Crystal, Symmetry, Theory, Result, measured
ordered Rb0.5Li0.5PrH3, "P4/nmm, #129", DFT-PBE, ρ_calc 3.84 g/cc; decomposition energy (negative if stable) 55 meV per atom; density of states at the Fermi level 0.20 per eV per atom, -
marcasite-type NiSe2, -, DFT (r2SCAN), ρ_calc 6.43 g/cc; decomposition energy (negative if stable) -36 meV per atom; E_coh 3.56 eV/atom, "density 6.72 g/cm³ (kullerudite, calculated from cell, X-ray)"
ZrSiB, P63/mmc, DFT (r2SCAN), ρ_calc 5.48 g/cc; decomposition energy (negative if stable) 296 meV per atom; E_coh 6.08 eV/atom; density of states at the Fermi level 0.56 per eV per atom, -
BiNbO4, Pnc2, r2SCAN+U, ρ_calc 7.38 g/cc; decomposition energy (negative if stable) 37 meV per atom, BiNbO4 (phase not stated): density 7.297 g/cm³ (from XRD lattice parameters)
Sn4Ir4Sr3, "I-43m, #217", DFT-PBE, ρ_calc 9.17 g/cc; decomposition energy (negative if stable) -31 meV per atom; E_coh 4.75 eV/atom; density of states at the Fermi level 0.73 per eV per atom, -
TiSrGeO5, "C2/c, #15", DFT (r2SCAN), ρ_calc 4.69 g/cc; decomposition energy (negative if stable) -19 meV per atom; E_coh 5.93 eV/atom, -
AlNa3P2, "Ibam, #72", DFT (r2SCAN), ρ_calc 1.96 g/cc; decomposition energy (negative if stable) -73 meV per atom; E_coh 2.92 eV/atom, "density 1.94 g/cm³ (orthorhombic, X-ray density)"
Nb2Sc2Li4C3, "P-3m1, #164", DFT (r2SCAN), ρ_calc 3.04 g/cc; E_coh 4.98 eV/atom; density of states at the Fermi level 0.337 per eV per atom, -
FeTlAs, Cmme, r2SCAN+rVV10, ρ_calc 8.47 g/cc; E_coh 3.51 eV/atom; density of states at the Fermi level 0.08 per eV per atom, -
LuRbSe2, "R-3m, #166", r2SCAN+rVV10, ρ_calc 5.98 g/cc; decomposition energy (negative if stable) -189 meV per atom, -
AlY3, "Pm-3m, #221", DFT (r2SCAN), ρ_calc 4.43 g/cc; E_coh 4.18 eV/atom; density of states at the Fermi level 0.786 per eV per atom, -
Zn4KSb3, "P-6m2, #187", DFT-PBE, ρ_calc 4.99 g/cc; decomposition energy (negative if stable) 12 meV per atom; E_coh 1.83 eV/atom; density of states at the Fermi level 0.06 per eV per atom, -
FeCuBaS3, "C2/m, #12", DFT (r2SCAN), ρ_calc 4.41 g/cc; decomposition energy (negative if stable) -23 meV per atom; E_coh 4.43 eV/atom, -
LaCrOSe2, Pnma, DFT-PBE, ρ_calc 6.18 g/cc; decomposition energy (negative if stable) -20 meV per atom; E_coh 5.18 eV/atom, -
CrLi2F6, "P21/c, #14", r2SCAN+U, ρ_calc 3.25 g/cc; decomposition energy (negative if stable) -51 meV per atom, -
V3Li5O8, "P2/m, #10", r2SCAN+U, ρ_calc 3.82 g/cc; decomposition energy (negative if stable) 31 meV per atom, -